Simulation summary

## monoclinic Rb₂Li₂SnO₄ [C2/m]
DFT (PBEsol) results
volume: 13.5 Å³ per atom

## Ti₂ZnN MAX phase, +1% biaxial strain in the (0001) plane
PBEsol+DMFT results
largest lasting moment of a d shell in the paramagnet: 0.087 μB
largest instantaneous moment of a d shell: 1.576 μB
mass enhancement of the quasiparticles: 1.176